Computed values

Within WC, stishovite (SiO2) (P42/mnm) (remark: doubtful: it includes the strain energy of another functional's geometry) is found to have an E_f of -2.71 eV per atom. As measured, it has a formation enthalpy of -874.4 kJ/mol, or -3.0207 eV/atom (stishovite, 298 K).
LiAgO (No. 139) was studied in DFT-PBE, where its E_f equals -1.03 eV per atom.